DFT results

Q: What does PBEsol give for a neutral oxygen vacancy defect (site 1 of 2) in Sr2MnAsO6 in I4/m (40-atom cell, μ_i = μ_i(pure element))?
A: The E_f is 3.49 eV.

Task: estimate the PBEsol result for neutral antisite tin on the germanium sublattice in Sn3GeSi2 in I-4m2 (30-atom cell, μ_i = μ_i(pure element)).
Answer: E_f 0.13 eV

Q: What does PBEsol give for neutral antisite aluminum on the tantalum sublattice in Ta2CoAl3 intermetallic in R-3m (24-atom cell, μ_i = μ_i(pure element))?
A: The E_f is 0.95 eV.

Task: estimate the HSE06 result for neutral antisite platinum on the aluminum sublattice in ScPt6Al intermetallic in P4/mmm (32-atom cell, μ_i = μ_i(pure element)) (remark: doubtful: it includes the strain energy of another functional's geometry).
Answer: E_f 4.04 eV

Task: estimate the r²SCAN+D3(BJ)-ATM result for neutral antisite germanium on the silicon sublattice in Ge9Si in I-4 (40-site supercell, μ_Si at the Si-rich limit).
Answer: E_f -0.03 eV

Q: What does MACE-MPA-0 (machine-learned potential) give for neutral antisite carbon on the silicon sublattice (site 5 of 7) in Sn2Si7C in R3m (40-atom cell, μ_i = μ_i(pure element))?
A: The E_f is 1.54 eV.

Task: estimate the PBEsol result for a neutral Ni vacancy in HfZrNi4 in F-43m (24-atom cell, from the pure elements).
Answer: E_f 2.64 eV

Q: What does HSE06 give for neutral antisite carbon on the molybdenum sublattice (site 1 of 2) in TiMoSiC3 in P3m1 (48-atom cell, μ_i = μ_i(pure element)) (remark: doubtful: it includes the strain energy of another functional's geometry)?
A: The E_f is 1.54 eV.

Task: estimate the PBEsol result for a neutral iron vacancy defect in Ta3Fe intermetallic in Pm-3n (32-site supercell, μ_Fe at the Fe-rich limit).
Answer: E_f 3.87 eV

Q: What does MACE-MPA-0 (machine-learned potential) give for neutral antisite indium on the arsenic sublattice (site 4 of 4) in In7PAs4Sb2 in R3m (42-atom cell, μ_i = μ_i(pure element))?
A: The E_f is 1.34 eV.

Q: What does r2SCAN give for neutral antisite iron on the germanium sublattice in Hf6FeGe2 (hafnium iron germanide) in P31m (27-atom cell, μ_i = μ_i(pure element))?
A: The E_f is 2.71 eV.

Task: estimate the PBEsol result for a neutral copper vacancy defect in SrCuGe (strontium copper germanide) in P-6m2 (24-atom cell, μ_i = μ_i(pure element)) (remark: doubtful).
Answer: E_f 0.92 eV

Task: estimate the AM05 result for a neutral indium vacancy defect (site 1 of 2) in ScInGaN3 (scandium indium gallium nitride) in C2 (36-atom cell, μ_i = μ_i(pure element)) (remark: doubtful: it includes the strain energy of another functional's geometry).
Answer: E_f 4.51 eV

Q: What does rVV10 give for a neutral tellurium vacancy defect (next to 2 Ti and 1 Zr) in ZrTiTe4 (zirconium titanium telluride) in P2/m (24-atom cell, μ_i = μ_i(pure element))?
A: The E_f is 1.87 eV.

Q: What does r²SCAN+rVV10 give for neutral lithium at an interstitial site in TeSO4 in Cc (24-atom cell, μ_i = μ_i(pure element)) (remark: doubtful: it includes the strain energy of another functional's geometry)?
A: The E_f is -1.26 eV.

Q: What does LDA give for a neutral carbon vacancy defect in HgZnC4N4Se4 in P1 (28-atom cell, μ_i = μ_i(pure element)) (remark: doubtful: it includes the strain energy of another functional's geometry)?
A: The E_f is 2.06 eV.

Task: estimate the HSE06 result for a neutral rubidium vacancy defect (10-fold site) in Rb2As3 (rubidium arsenide) in Fmmm (30-site supercell, μ_As at the As-rich limit) (remark: doubtful: it includes the strain energy of another functional's geometry).
Answer: E_f 0.92 eV

Q: What does r2SCAN give for neutral interstitial zinc in ScPtZn intermetallic in Cmcm (36-atom cell, μ_i = μ_i(pure element))?
A: The E_f is 1.49 eV.

Task: estimate the PBEsol result for neutral oxygen at an interstitial site in Y2C electride (36-site supercell, μ_C at the C-rich limit).
Answer: E_f -5.99 eV

Task: estimate the LDA result for a neutral In vacancy (site 5 of 7) in In7P5As2 in P1 (28-atom cell, from the pure elements) (remark: doubtful: it includes the strain energy of another functional's geometry).
Answer: E_f 4.12 eV

Q: What does PBEsol give for neutral antisite iron on the nickel sublattice (site 5 of 5) in Fe3PtNi8 intermetallic in P2/m (24-atom cell, μ_i = μ_i(pure element))?
A: The E_f is 0.17 eV.

Q: What does rev-vdW-DF2 give for neutral antisite germanium on the ruthenium sublattice in LaRu2GeP in I4mm (25-atom cell, μ_i = μ_i(pure element)) (remark: doubtful: it includes the strain energy of another functional's geometry)?
A: The E_f is 2.63 eV.

Q: What does SevenNet-l3i5 (machine-learned potential) give for neutral antisite zirconium on the platinum sublattice in ZrCoPt2 intermetallic in I4/mmm (36-atom cell, μ_i = μ_i(pure element))?
A: The E_f is 1.23 eV.

Q: What does HSE06 give for neutral antisite gallium on the phosphorus sublattice (site 7 of 7) in In3Ga4P7 (indium gallium phosphide) in R3m (42-atom cell, μ_i = μ_i(pure element)) (remark: doubtful: it includes the strain energy of another functional's geometry)?
A: The E_f is 2.92 eV.